Computed values

compound & space group & functional & shortest interatomic distance [Å] \\
\hline
CdZnSSe & Pm, No. 6 & r2SCAN meta-GGA & 2.339 \\
Sr$_{2}$PtI & P2$_{1}$/m, No. 11 & r2SCAN meta-GGA & 2.956 \\
Pd$_{3}$Ni$_{2}$ & C2/c, No. 15 & r2SCAN meta-GGA & 2.575 \\
MgCd$_{2}$O$_{3}$ & Cc, No. 9 & HSE06 hybrid DFT & 1.968 \\
La$_{6}$SbTe$_{3}$S$_{2}$ & C2/m, No. 12 & r2SCAN meta-GGA & 2.984 \\
In$_{2}$ZrF$_{6}$ & C2/m, No. 12 & HSE06 hybrid DFT & 1.999 \\
Ba2Hf3O8 & C2/m & r2SCAN meta-GGA & 2.040 \\
Fe3Si4 & C2/m & r2SCAN meta-GGA & 2.337 \\